Compound & Symmetry & Case & Theory & Result \\
\hline
LiNbO2 (lithium niobite) & P6_3/mmc, #194 & - & GW (G0W0@HSE06) & calculated largest energy gap near the Fermi level 2.763 eV; calculated energy gap between occupied and unoccupied states 2.763 eV \\
La2PdSi3 & P6/mmm & - & r2SCAN+SOC & density of states within about 0.4 eV of the Fermi energy 0.400 states/eV per atom \\
Sc2TaNbO8 & C2, #5 & N_O center (site 4 of 4), 1 in every 32 substituted & DFT-HSE06 & calculated largest energy gap near the Fermi level 2.716 eV; calculated energy gap between occupied and unoccupied states 2.716 eV; total magnetization of the cell 1 μB; max. atomic spin moment ms 0.652 μB \\
K3HfTa2O9 & P-3m1, #164 & - & DFT-HSE06 & density of states within about 0.4 eV of the Fermi energy 0.346 states/eV per atom \\